1. the reaction Ir(EtCp)(cod)* → Ir(cyclo[CCH2CH2CHCHCH2CH2CH])(EtCp)* + H* on Ir(100), cod: 1,5-cyclooctadiene: RPBE//rev-vdW-DF2 E_TS relative to the gas-phase reactant 1.07 eV
2. amorphous InZnO_x (In/Zn = 1/1), O atom (bonded to 2 In and 2 Zn; 2.60 Å from the defect) at interstitial H (charge -1; as H on metal; nearest metals In at 1.8 Å, In at 1.9 Å, Zn at 2.9 Å, Zn at 3.0 Å and Zn at 3.2 Å): DFT (r2SCAN) (remark: such values missed their lab check; a learned potential made the glass; usually not the lowest form at this charge) oxygen-17 quadrupolar coupling C_Q 1.58 MHz, asymmetry parameter η of the electric field gradient tensor 0.19
3. bare Cu(100), C atom (bonded to 2 C and N, and to Cu of the surface) of intact adsorbed aniline, coverage 0.99 per nm²: r2SCAN ΔSCF on r2SCAN+rVV10 geometries (remark: its lab check passed, but had no case like this) C 1s core-level binding energy relative to E_F (calibrated against one experimental peak) 285.84 eV
4. bare anatase TiO2(101), C atom (in C6H14N; bonded to 3 H and C; one of 4 alike) of the adsorbed product of the step SiH3* → SiH2* + H* (earlier: SiH3(NiPr2) dissociates at its bond to NiPr2), coverage 0.86 per nm²: r2SCAN on r2SCAN+rVV10 geometries (remark: the product may have lower forms) ground-state q_Bader(C) 0.05 e, net Bader charge of the core-ionized carbon atom, core-hole charge included -1.11 e, increase in the adsorbate's Bader electron population with the core hole (an overestimate of the charge transfer) 0.21, range of initial-state C 1s core-level shifts among like atoms (max − min) 0.50 eV
5. cubic InP in F-43m, (P_In–V_In) defect complex, charge -1, Cs symmetry, atom: the defect's P, with 4 P as neighbours: DFT (r2SCAN) (remark: further local modes may be missing) highest local vibrational mode (LVM) frequency with only this atom allowed to move 337 cm⁻¹, single-atom vibrational frequency along the axis of intermediate stiffness with all other atoms frozen 308 cm⁻¹, Einstein wavenumber along the softest principal axis (all other atoms fixed) 308 cm⁻¹
6. SiH3Cl* → SiH2Cl* + H* on CoSi2(111), Si-terminated, 6.3 CH2CHCH2 nm⁻² precoverage, in-plane cell area 1.12 nm²: harmonic transition-state theory on rev-vdW-DF2 (remark: this method missed its lab check on clean surfaces' barriers; the surface itself rearranges; the barrier may be too high, as the path starts above the reactants' lowest state; the layer rearranges into a higher form than its reference, and a lower one may exist; the search may have missed a lower arrangement of the layer; a lower path may have been missed; DFT didn't follow the whole path) log10 k_fwd (s⁻¹) at 200 °C -11.2, log10 k_fwd (s⁻¹) at 300 °C -7.4, log10 k_fwd (s⁻¹) at 400 °C -4.7
7. the second intermediate in the aqueous cleavage of the Zr-O bond of Zr(OH)F2-OZr(OH)3 (a cluster model of ZrO2) by F⁻, 3 further explicit waters, etchant at 1 mol/L, a path on which the metal first binds the new group; at this point: with the bond whole and a new group other than water on the metal: B3LYP-D4/C-PCM distance between the central Zr and the leaving O 2.186 angstrom
8. gaseous CdMe, name: methylcadmium: G0W0@ωB97X-D3(BJ)//ωB97X-D3(BJ) (remark: not checked against measurements) binding energy of occupied level 7, counted from the highest, with levels of like energy grouped 21.6 eV